First-principles data

Mo2ReS3Se3 (space group Cm)
functional: rVV10
DOS within ~0.2 eV of E$_{F}$: 0.496 states/eV per atom

RhCo$_{3}$ (space group P-6m2), +0.5% uniaxial strain along [0001]
functional: DFT-PBEsol
DOS within ~0.2 eV of E$_{F}$: 1.113 states/eV per atom
⟨v$_{F}$⟩: 2.935 10⁵ m/s
spin polarisation in the vicinity of the Fermi level: -24.39 %
max. atomic spin moment m$_{s}$: 1.729 μB
E(ε) − E(0): 0.290 meV/atom
axial stress under uniaxial loading (tensile positive): 1.875 GPa

Fe2NiSn3 (space group Cmmm)
functional: DFT-r2SCAN
DOS within ~0.2 eV of E$_{F}$: 0.666 states/eV per atom
spin polarisation in the vicinity of the Fermi level: -16.09 %
isotropic shear modulus μ (Hill approximation): 32.01 GPa
isotropic Young's modulus in the Voigt–Reuss–Hill (VRH) scheme: 85.15 GPa
max. atomic spin moment m$_{s}$: 2.612 μB
Poisson's ratio from the Hill-averaged bulk and shear moduli: 0.330

InNi3Sn3 (space group Cm)
functional: DFT-r2SCAN
DOS within ~0.2 eV of E$_{F}$: 0.443 states/eV per atom

WAlS$_{4}$ (space group Cmmm)
functional: DFT-HSE06
DOS within ~0.2 eV of E$_{F}$: 0.252 states/eV per atom

AuPd$_{4}$NiSn$_{2}$ (space group Amm2)
functional: DFT-r2SCAN
DOS within ~0.2 eV of E$_{F}$: 0.419 states/eV per atom

Sc$_{4}$RhNi$_{2}$Ga (space group R-3m)
functional: DFT-PBEsol
DOS within ~0.2 eV of E$_{F}$: 0.630 states/eV per atom

CV$_{2}$ (space group P-3m1), +2% biaxial strain in the (11-20) plane
functional: AM05
DOS within ~0.2 eV of E$_{F}$: 0.517 states/eV per atom
⟨v$_{F}$⟩: 2.070 10⁵ m/s

Pd$_{2}$AgGe (space group P4/mmm)
functional: DFT (LDA)
DOS within ~0.2 eV of E$_{F}$: 0.584 states/eV per atom
⟨v$_{F}$⟩: 4.817 10⁵ m/s

Ca$_{2}$Ir$_{4}$ZnSi$_{3}$ (space group P-4m2)
functional: TPSS
DOS within ~0.2 eV of E$_{F}$: 0.314 states/eV per atom

B4N2PSb (space group Cm), -3% biaxial strain in the (100) plane
functional: GFN1-xTB (tight binding)
DOS within ~0.2 eV of E$_{F}$: 0.088 states/eV per atom
E(ε) − E(0): 24.41 meV/atom
average in-plane stress (tensile positive): -12.53 GPa

Sn$_{2}$CdHgSe$_{4}$ (space group P2/m), on the lattice of Sn2CdHgS4
functional: DFT-r2SCAN
DOS within ~0.2 eV of E$_{F}$: 0.173 states/eV per atom

TiNi$_{6}$Ge (space group P4/mmm)
functional: r2SCAN+rVV10
DOS within ~0.2 eV of E$_{F}$: 0.452 states/eV per atom

NbAu$_{2}$ (space group P6/mmm)
functional: DFT-r2SCAN
DOS within ~0.2 eV of E$_{F}$: 0.304 states/eV per atom
⟨v$_{F}$⟩: 6.244 10⁵ m/s

Sn2S3Te (space group P3m1), -1.5% uniaxial strain along [1-100]
functional: rev-vdW-DF2
DOS within ~0.2 eV of E$_{F}$: 0.274 states/eV per atom
E(ε) − E(0): 0.960 meV/atom
axial stress under uniaxial loading (tensile positive): -0.874 GPa

HfTaSeTe$_{3}$ (space group Pm), +1% biaxial strain in the (001) plane
functional: rVV10
DOS within ~0.2 eV of E$_{F}$: 0.510 states/eV per atom
E(ε) − E(0): 1.798 meV/atom
average in-plane stress (tensile positive): 0.937 GPa

LaCuO3 (space group R-3c), -3% uniaxial strain along [0001]
functional: DFT-HSE06
DOS within ~0.2 eV of E$_{F}$: 0.163 states/eV per atom

NbTiMoO$_{6}$ (space group P3m1)
functional: DFT-HSE06
DOS within ~0.2 eV of E$_{F}$: 0.212 states/eV per atom
spin polarisation in the vicinity of the Fermi level: -33.13 %
max. atomic spin moment m$_{s}$: 0.435 μB

IrSn4 (space group Ccce), -2.4% biaxial strain in the (010) plane
functional: DFT-PBEsol
remark: doubtful
DOS within ~0.2 eV of E$_{F}$: 0.327 states/eV per atom

Hf$_{2}$ZrVN$_{4}$ (space group Pmmm), on the lattice of Hf2ZrTiN4
functional: DFT-PBEsol
DOS within ~0.2 eV of E$_{F}$: 0.439 states/eV per atom
spin polarisation in the vicinity of the Fermi level: 18.19 %
isotropic shear modulus μ (Hill approximation): 154.3 GPa
isotropic Young's modulus in the Voigt–Reuss–Hill (VRH) scheme: 385.0 GPa
max. atomic spin moment m$_{s}$: 1.095 μB
Poisson's ratio from the Hill-averaged bulk and shear moduli: 0.247

WNi$_{4}$ (space group I4/m), -1.5% biaxial strain in the (110) plane
functional: AM05
DOS within ~0.2 eV of E$_{F}$: 0.892 states/eV per atom

Mn$_{3}$Sn (space group Pm-3n), on the lattice of V3Sn
functional: DFT-HSE06
DOS within ~0.2 eV of E$_{F}$: 0.406 states/eV per atom
spin polarisation in the vicinity of the Fermi level: -67.06 %
isotropic shear modulus μ (Hill approximation): 80.54 GPa
isotropic Young's modulus in the Voigt–Reuss–Hill (VRH) scheme: 206.4 GPa
second-order elastic constant C$_{11}$: 334.2 GPa
second-order elastic constant C$_{12}$: 69.23 GPa

Mn2FeCoC4 (space group I-4), -1.2% uniaxial strain along [001]
functional: DFT-r2SCAN
DOS within ~0.2 eV of E$_{F}$: 0.701 states/eV per atom
spin polarisation in the vicinity of the Fermi level: 4.57 %
max. atomic spin moment m$_{s}$: 1.666 μB

Rh$_{7}$Co (space group Fm-3m)
functional: DFT-r2SCAN
remark: not the ground state
DOS within ~0.2 eV of E$_{F}$: 1.125 states/eV per atom
spin polarisation in the vicinity of the Fermi level: -7.96 %
max. atomic spin moment m$_{s}$: 2.294 μB